| formula | case | method | remark | Hf 4f7/2 BE (vs. E_vac of the adsorbate-free surface, one-point calibration to experiment) [eV] |
|---|---|---|---|---|
| clean monoclinic HfO₂(001) surface | surface Hf atom (bonded to 6 O, and to F of the adsorbate; 1.1 Å below the adsorbate-free surface's top heavy atom; Hf-O 1.97 to 2.62 Å, Hf-adsorbate F 2.16 Å) beside reacted hexafluorobutadiene (split into C4F4 (on Hf and O) and 2 × F (on Hf)), surface coverage 0.95 nm⁻² | PBEsol ΔSCF on r²SCAN+rVV10 geometries | its lab check passed, but had no case like this; the surface is metastable, as it has a lower form; its calibration, in a metal, may not carry over; other products may be lower; less sure for a transition metal in a compound | 21.49 |